DFT results

amorphous Ga-Zn oxide (Ga:Zn = 2:1), Ga atom (neighbours O at 1.81, 1.82, 1.84 and 1.87 Å; nearest metal Ga at 3.04 Å; 6.08 Å from the defect) at an O vacancy holding one H (charge 0; as H on metal; the missing O was bonded to 3 Ga; nearest metals Ga at 1.5 Å, Ga at 2.0 Å, Ga at 2.7 Å, Zn at 2.8 Å and Zn at 3.4 Å) | HSE06 on r2SCAN geometries (remark: a learned potential made the glass; this form is never the stable one in HSE06) | atomic s spin population ρ_s in the PAW sphere: 0.004 electrons | spin-up minus spin-down p occupancy of the atom's PAW sphere: 0.004 electrons | d contribution to the atomic spin moment inside the PAW sphere: 0.001 electrons
low-density amorphous InGaZnO4 (5.53 g/cm³), In atom (neighbours O at 2.09, 2.10, 2.13 and 2.18 Å; nearest metal In at 3.04 Å; 2.18 Å from the defect) at an O vacancy (charge +1; the missing O was bonded to 4 In; nearest metals In at 2.2 Å, In at 2.3 Å, In at 2.5 Å, In at 2.5 Å and Ga at 3.5 Å) | r²SCAN (remark: a learned potential made the glass; this form is never the stable one in HSE06) | atomic s spin population ρ_s in the PAW sphere: 0.058 electrons | spin-up minus spin-down p occupancy of the atom's PAW sphere: 0.028 electrons | d contribution to the atomic spin moment inside the PAW sphere: 0.008 electrons
amorphous indium gallium zinc oxide with an atomic ratio of In:Ga:Zn = 5:1:3, O atom (neighbours Zn at 2.08 Å (which has 4 O), In at 2.17 Å (4 O), In at 2.22 Å (5 O), In at 2.35 Å (5 O); 2.0 Å from the defect) at an O vacancy (charge +1; the missing O was bonded to 4 In; nearest metals In at 1.9 Å, In at 2.1 Å, In at 2.1 Å, In at 2.5 Å and Zn at 3.2 Å) | r²SCAN (remark: a learned potential made the glass; the structure isn't a minimum in HSE06; it may ionize in a larger cell; this form is never the stable one in HSE06) | atomic s spin population ρ_s in the PAW sphere: 0.008 electrons | spin-up minus spin-down p occupancy of the atom's PAW sphere: 0.049 electrons
amorphous In-Ga-Zn oxide (In:Ga:Zn = 2:3:1), In atom (neighbours O at 2.12, 2.14, 2.23 and 2.36 Å; H at 2.03 Å; nearest metal Ga at 2.90 Å; 1.84 Å from the defect) at an O vacancy holding one H (charge 0; as H on metal; the missing O was bonded to 1 In and 2 Ga; nearest metals In at 1.8 Å, Ga at 1.9 Å, Ga at 2.4 Å, Zn at 2.8 Å and In at 3.0 Å) | r²SCAN (remark: a learned potential made the glass; this form is never the stable one in HSE06) | atomic s spin population ρ_s in the PAW sphere: 0.032 electrons | spin-up minus spin-down p occupancy of the atom's PAW sphere: 0.025 electrons | d contribution to the atomic spin moment inside the PAW sphere: 0.010 electrons
amorphous Ga-Zn oxide (Ga:Zn = 1:1), Zn atom (neighbours O at 1.93, 2.03 and 2.09 Å; nearest metal Zn at 2.76 Å; 1.88 Å from the defect) with the most spin in its sphere at an O vacancy (charge +1; the missing O was bonded to 4 Zn; nearest metals Zn at 1.9 Å, Zn at 1.9 Å, Zn at 2.1 Å, Zn at 2.8 Å and Ga at 3.3 Å) | HSE06 on r2SCAN geometries (remark: a learned potential made the glass; this form is never the stable one in HSE06) | atomic s spin population ρ_s in the PAW sphere: 0.076 electrons | spin-up minus spin-down p occupancy of the atom's PAW sphere: 0.051 electrons | d contribution to the atomic spin moment inside the PAW sphere: 0.008 electrons
amorphous In-Ga oxide (In:Ga = 1:2), O atom (neighbours Ga at 1.83 Å (which has 4 O), In at 2.09 Å (5 O), In at 2.23 Å (6 O); 2.51 Å from the defect) at an O vacancy holding two H (charge +1; as H2; the missing O was bonded to 4 Ga; nearest metals Ga at 1.9 Å, Ga at 2.2 Å, Ga at 2.3 Å, Ga at 2.3 Å and Ga at 3.3 Å) | HSE06 on r2SCAN geometries (remark: a learned potential made the glass; this form is never the stable one in HSE06) | atomic s spin population ρ_s in the PAW sphere: 0.006 electrons | spin-up minus spin-down p occupancy of the atom's PAW sphere: 0.038 electrons
amorphous indium gallium zinc oxide with an atomic ratio of In:Ga:Zn = 1:1:2, O atom (neighbours Ga at 1.82 Å (which has 4 O), Ga at 1.86 Å (3 O), Zn at 1.97 Å (4 O); 3.42 Å from the defect) at an O vacancy holding one H (charge 0; as H on metal; the missing O was bonded to 2 Ga and 1 Zn; nearest metals Ga at 1.9 Å, Zn at 2.5 Å, Ga at 2.7 Å, Zn at 3.1 Å and Zn at 3.2 Å) | HSE06 on r2SCAN geometries (remark: a learned potential made the glass; this form is never the stable one in HSE06) | atomic s spin population ρ_s in the PAW sphere: 0.008 electrons | spin-up minus spin-down p occupancy of the atom's PAW sphere: 0.059 electrons
amorphous indium zinc oxide with an atomic In:Zn ratio of 1:3, O atom (neighbours Zn at 1.90 Å (which has 3 O), Zn at 1.96 Å (4 O), Zn at 1.97 Å (4 O), Zn at 2.19 Å (5 O); 3.84 Å from the defect) at an O vacancy holding one H (charge 0; as H on metal; the missing O was bonded to 2 In and 2 Zn; nearest metals Zn at 2.0 Å, In at 2.1 Å, In at 2.4 Å, Zn at 3.0 Å and Zn at 3.1 Å) | r²SCAN (remark: a learned potential made the glass; this form is never the stable one in HSE06) | atomic s spin population ρ_s in the PAW sphere: 0.004 electrons | spin-up minus spin-down p occupancy of the atom's PAW sphere: 0.063 electrons
amorphous indium gallium zinc oxide with an atomic ratio of In:Ga:Zn = 2:1:2, Ga atom (neighbours O at 1.89, 1.90 and 1.91 Å; nearest metal Zn at 3.02 Å; 1.78 Å from the defect) with the most spin in its sphere at an O vacancy (charge +1; the missing O was bonded to 3 In and 1 Ga; nearest metals Ga at 1.8 Å, In at 2.4 Å, In at 2.4 Å, In at 2.5 Å and Ga at 3.6 Å) | r²SCAN (remark: a learned potential made the glass; this form is never the stable one in HSE06) | atomic s spin population ρ_s in the PAW sphere: 0.118 electrons | spin-up minus spin-down p occupancy of the atom's PAW sphere: 0.112 electrons | d contribution to the atomic spin moment inside the PAW sphere: 0.002 electrons
amorphous gallium zinc oxide with an atomic Ga:Zn ratio of 5:1, Ga atom (neighbours O at 1.83, 1.86, 1.87, 1.94 and 2.13 Å; nearest metal Ga at 2.91 Å; 5.11 Å from the defect) at an O vacancy (charge +1; the missing O was bonded to 3 Ga; nearest metals Ga at 1.9 Å, Ga at 2.1 Å, Ga at 2.4 Å, Ga at 2.4 Å and Ga at 3.2 Å) | LAK on r2SCAN geometries (remark: a learned potential made the glass; this form is never the stable one in HSE06) | atomic s spin population ρ_s in the PAW sphere: 0.002 electrons | spin-up minus spin-down p occupancy of the atom's PAW sphere: 0.001 electrons | d contribution to the atomic spin moment inside the PAW sphere: 0.001 electrons
amorphous gallium zinc oxide with an atomic Ga:Zn ratio of 1:5, Ga atom (neighbours O at 1.82, 1.83 and 1.91 Å; nearest metal Zn at 2.52 Å; 4.7 Å from the defect) with the most spin in its sphere at an O vacancy holding one H (charge 0; as H on metal; the missing O was bonded to 1 Ga and 3 Zn; nearest metals Ga at 1.7 Å, Zn at 2.2 Å, Zn at 2.3 Å, Zn at 2.7 Å and Zn at 3.3 Å) | HSE06 on r2SCAN geometries (remark: a learned potential made the glass; it may ionize in a larger cell; this form is never the stable one in HSE06) | atomic s spin population ρ_s in the PAW sphere: 0.098 electrons | spin-up minus spin-down p occupancy of the atom's PAW sphere: 0.115 electrons | d contribution to the atomic spin moment inside the PAW sphere: 0.013 electrons
amorphous indium gallium zinc oxide with an atomic ratio of In:Ga:Zn = 1:3:6, H atom (neighbours Ga at 1.61 Å (which has 4 O), Zn at 1.81 Å (4 O); nearest O at 2.32 and 2.48 Å) at an O vacancy holding one H (charge 0; as H on metal; the missing O was bonded to 1 Ga and 3 Zn; nearest metals Zn at 1.5 Å, Ga at 2.1 Å, Zn at 2.6 Å, Zn at 3.1 Å and Ga at 3.2 Å) | HSE06 on r2SCAN geometries (remark: a learned potential made the glass; this form is never the stable one in HSE06) | atomic s spin population ρ_s in the PAW sphere: 0.002 electrons
am-Ga2O3, Ga atom (neighbours O at 1.89, 1.89, 1.90, 1.95 and 2.14 Å; nearest metal Ga at 2.87 Å; 4.27 Å from the defect) at an O vacancy holding one H (charge 0; as H on metal; the missing O was bonded to 3 Ga; nearest metals Ga at 1.6 Å, Ga at 1.8 Å, Ga at 2.0 Å, Ga at 3.2 Å and Ga at 3.4 Å) | HSE06 on r2SCAN geometries (remark: a learned potential made the glass; this form is never the stable one in HSE06) | atomic s spin population ρ_s in the PAW sphere: 0.004 electrons | spin-up minus spin-down p occupancy of the atom's PAW sphere: 0.004 electrons | d contribution to the atomic spin moment inside the PAW sphere: 0.001 electrons
amorphous indium gallium zinc oxide with an atomic ratio of In:Ga:Zn = 1:3:2, O atom (neighbours Ga at 1.80 Å (which has 4 O), Zn at 1.94 Å (5 O), Zn at 1.95 Å (4 O); 2.33 Å from the defect) at interstitial H (charge 0; as H on metal; nearest metals Zn at 1.9 Å, Zn at 2.5 Å, Ga at 2.5 Å, Zn at 2.7 Å and Ga at 3.0 Å) | HSE06 on r2SCAN geometries (remark: a learned potential made the glass; the structure isn't a minimum in HSE06; this form is never the stable one in HSE06) | atomic s spin population ρ_s in the PAW sphere: 0.003 electrons | spin-up minus spin-down p occupancy of the atom's PAW sphere: 0.091 electrons
amorphous indium gallium zinc oxide with an atomic ratio of In:Ga:Zn = 2:2:1, O atom (neighbours Zn at 1.95 Å (which has 4 O), Ga at 1.97 Å (6 O), Zn at 2.03 Å (4 O), In at 2.24 Å (6 O); 2.54 Å from the defect) at interstitial H (charge 0; as H on metal; nearest metals Zn at 2.0 Å, Zn at 2.1 Å, Ga at 2.8 Å, Zn at 2.9 Å and Ga at 3.0 Å) | LAK on r2SCAN geometries (remark: a learned potential made the glass; this form is never the stable one in HSE06) | atomic s spin population ρ_s in the PAW sphere: 0.004 electrons | spin-up minus spin-down p occupancy of the atom's PAW sphere: 0.051 electrons
amorphous indium gallium oxide with an atomic In:Ga ratio of 1:5, O atom (neighbours Ga at 1.77 Å (which has 3 O), Ga at 1.79 Å (4 O); 3.15 Å from the defect) at an O vacancy (charge +1; the missing O was bonded to 1 In and 2 Ga; nearest metals Ga at 1.5 Å, Ga at 2.0 Å, In at 2.5 Å, Ga at 3.3 Å and Ga at 3.6 Å) | HSE06 on r2SCAN geometries (remark: a learned potential made the glass; this form is never the stable one in HSE06) | atomic s spin population ρ_s in the PAW sphere: 0.003 electrons | spin-up minus spin-down p occupancy of the atom's PAW sphere: 0.052 electrons
amorphous indium gallium oxide with an atomic In:Ga ratio of 1:1, Ga atom (neighbours O at 1.84, 1.88, 1.90 and 2.08 Å; nearest metal Ga at 2.85 Å; 2.0 Å from the defect) at an O vacancy (charge +1; the missing O was bonded to 1 In and 2 Ga; nearest metals Ga at 1.7 Å, Ga at 2.0 Å, In at 2.3 Å, In at 3.5 Å and In at 3.5 Å) | r²SCAN (remark: a learned potential made the glass; this form is never the stable one in HSE06) | atomic s spin population ρ_s in the PAW sphere: 0.041 electrons | spin-up minus spin-down p occupancy of the atom's PAW sphere: 0.047 electrons | d contribution to the atomic spin moment inside the PAW sphere: 0.011 electrons
amorphous indium gallium zinc oxide with an atomic ratio of In:Ga:Zn = 1:1:4, Zn atom (neighbours O at 1.95, 1.97 and 2.01 Å; nearest metal Zn at 3.08 Å; 1.95 Å from the defect) with the most spin in its sphere at an O vacancy (charge +1; the missing O was bonded to 3 Zn; nearest metals Zn at 1.9 Å, Zn at 1.9 Å, Zn at 2.5 Å, Zn at 3.0 Å and Zn at 3.0 Å) | LAK on r2SCAN geometries (remark: a learned potential made the glass; it may ionize in a larger cell; this form is never the stable one in HSE06) | atomic s spin population ρ_s in the PAW sphere: 0.062 electrons | spin-up minus spin-down p occupancy of the atom's PAW sphere: 0.044 electrons | d contribution to the atomic spin moment inside the PAW sphere: 0.003 electrons
amorphous indium gallium zinc oxide with an atomic ratio of In:Ga:Zn = 2:1:1, Ga atom (neighbours O at 1.84, 1.86 and 1.92 Å; nearest metal In at 3.00 Å; 1.65 Å from the defect) with the most spin in its sphere at an O vacancy (charge +1; the missing O was bonded to 1 In, 1 Ga and 1 Zn; nearest metals Ga at 1.6 Å, In at 2.3 Å, Zn at 2.6 Å, Ga at 3.4 Å and Zn at 3.5 Å) | r²SCAN (remark: a learned potential made the glass; this form is never the stable one in HSE06) | atomic s spin population ρ_s in the PAW sphere: 0.096 electrons | spin-up minus spin-down p occupancy of the atom's PAW sphere: 0.114 electrons | d contribution to the atomic spin moment inside the PAW sphere: 0.003 electrons
amorphous indium gallium zinc oxide with an atomic ratio of In:Ga:Zn = 4:2:3, In atom (neighbours O at 2.09, 2.11, 2.16, 2.18 and 2.20 Å; nearest metal In at 3.22 Å; 4.87 Å from the defect) at an O vacancy (charge +1; the missing O was bonded to 3 In; nearest metals In at 1.9 Å, In at 2.2 Å, In at 2.3 Å, Ga at 3.0 Å and Zn at 3.1 Å) | r²SCAN (remark: a learned potential made the glass; it may ionize in a larger cell; this form is never the stable one in HSE06) | atomic s spin population ρ_s in the PAW sphere: 0.004 electrons | spin-up minus spin-down p occupancy of the atom's PAW sphere: 0.002 electrons | d contribution to the atomic spin moment inside the PAW sphere: 0.001 electrons
amorphous indium zinc oxide with an atomic In:Zn ratio of 1:5, Zn atom (neighbours O at 1.91, 1.99, 2.04 and 2.18 Å; H at 1.73 Å; nearest metal Zn at 2.84 Å; 1.73 Å from the defect) at interstitial H (charge 0; as H on metal; nearest metals Zn at 1.7 Å, Zn at 1.8 Å, Zn at 2.9 Å, Zn at 3.2 Å and Zn at 3.2 Å) | LAK on r2SCAN geometries (remark: a learned potential made the glass; this form is never the stable one in HSE06) | atomic s spin population ρ_s in the PAW sphere: -0.006 electrons | spin-up minus spin-down p occupancy of the atom's PAW sphere: -0.008 electrons | d contribution to the atomic spin moment inside the PAW sphere: 0.079 electrons
amorphous In-Ga-Zn oxide (In:Ga:Zn = 1:2:1), H atom (neighbours In at 1.79 Å (which has 5 O), Ga at 2.02 Å (5 O), Zn at 2.04 Å (4 O); nearest O at 2.37 and 2.41 Å) at an O vacancy holding one H (charge 0; as H on metal; the missing O was bonded to 1 In and 2 Ga; nearest metals In at 1.5 Å, Ga at 1.8 Å, Zn at 2.3 Å, Ga at 2.8 Å and Zn at 3.7 Å) | r²SCAN (remark: a learned potential made the glass; this form is never the stable one in HSE06) | atomic s spin population ρ_s in the PAW sphere: 0.006 electrons